At the DFT-r2SCAN level, PuMn<sub>2</sub> intermetallic [R-3m, No. 166] shows a permittivity at 633 nm (ε1) of -5.8 and a permittivity at 633 nm (ε2) of 26.